Calculated properties

We ran r²SCAN shifted to the HSE06 gap on LaBiCu2O2Te2 (space group P4mm) and found that its long-wavelength index of refraction is 3.45, its electronic part of the relative permittivity (εel) is 11.9, its refractive index at 589 nm is 3.74, its long-wavelength birefringence is 0.294, its birefringence Δn at 589 nm is 0.127 and its direct absorption edge (α = 1 μm⁻¹) is 0.73 eV. When TiCoIrSi (space group No. 216) is calculated with r²SCAN, the V/N is 13 Å³/atom. We ran r²SCAN on BaSm2ZnO5 (space group No. 62) (remark: 4f levels left out) and found that its energy above the convex hull is 0.0 meV atom⁻¹ and its ρ is 7.38 g/cc. We ran r²SCAN+U on CrSbO4 (chromium antimonate) (space group No. 65) and found that its splitting between the top valence band and the next same-spin band is 0.74 eV.